Y₂ScGa₆(101̄0) slab [P6/mmm, #191], 6.3 Å thin film by HSE -> work function φ 4.37 eV
Y₂ZrZn₃(101̄0) slab [P3̄m1, #164], 16.8 Å thin film by AM05 -> work function φ 2.26 eV
Ag₂Al(001) slab [P4/nmm, #129], 12.0 Å thin film by r2SCAN+rVV10 -> work function φ 4.64 eV
YbHg3 [P63/mmc], (10-10) surface, 11.2 Å film by mBEEF -> work function φ 3.42 eV
Ti₃Nb₃GeSi₂, thin film exposing the (101̄0) face, thickness t ≈ 12 Å (ordered-cell indices), Sn substitution at the outermost Si sites by r²SCAN -> work function φ 4.37 eV
Ti₄InSiC₂(112̄0) slab [P6̄m2, #187], 6.1 Å thin film by r²SCAN -> work function φ 3.25 eV
RhPCl₂, Si substitutional on P (Si_{P}) in a sheet, substitution level 1/9 by GGA-PBEsol (remark: doubtful) -> work function φ 6.55 eV
RuRh₃(0001) slab [P6₃/mmc, #194], 8.6 Å thin film by LDA -> work function φ 5.57 eV
C14 Laves phase BaMg₂(101̄0) slab, 17.0 Å thin film by N12 -> work function φ 2.15 eV
In₂GeSTe₂(110) slab [I4mm, #107], 5.9 Å thin film by r²SCAN -> work function φ 4.07 eV
Ru2CoCuAl2 [P4/mmm], (101) surface, 8.3 Å film by r2SCAN+rVV10 -> work function φ 4.29 eV
NbRh₈(110) slab [I4/mmm, #139], 11.4 Å thin film by GGA-PBEsol -> work function φ 4.94 eV
La₃Ni₂Ge₂(100) slab [Immm, #71], 8.5 Å thin film by GGA-PBEsol -> work function φ 3.26 eV
MgW4Ir5 [P4/mmm], (110) surface, 3.9 Å film by HSE -> work function φ 4.61 eV
Ta₆Zn₇(101̄1) slab [R3̄m, #166], 12.8 Å thin film by HSE -> work function φ 4.03 eV
IrCo₄Pt(101̄0) slab [P3̄m1, #164], 11.3 Å thin film by r²SCAN -> work function φ 4.82 eV
BaPdGeSi2 [I4mm], (100) surface, 8.8 Å film by optPBE-vdW -> work function φ 3.77 eV
Mn₃Cu₄Ge₂, thin film exposing the (101̄0) face, thickness t ≈ 12 Å (ordered-cell indices), Au substitution at the outermost Cu sites by r²SCAN -> work function φ 4.51 eV
Pd6CuZn2 [Fmmm], (100) surface, 4.0 Å film by r²SCAN -> work function φ 5.01 eV
Y₂GeSb, thin film exposing the (001) face, thickness t ≈ 8 Å (ordered-cell indices), Lu substitution at the outermost Y sites by GAM -> work function φ 3.57 eV
FeZn₂(001) slab [Cmcm, #63], 4.2 Å thin film by HISS -> work function φ 4.47 eV
orthorhombic nickel diselenide(001) slab, 3.6 Å thin film by LDA -> work function φ 4.83 eV
Mg₄La₂PtAg(110) slab [Amm2, #38], 3.9 Å thin film by HSE -> work function φ 2.87 eV
CeRuSn(001) slab [C2/m, #12], 19.2 Å thin film by HSE12s -> work function φ 4.13 eV